Computed values

YRh₅In₄ (P4/mmm) by DFT-r2SCAN → volume 17.1 Å³ per atom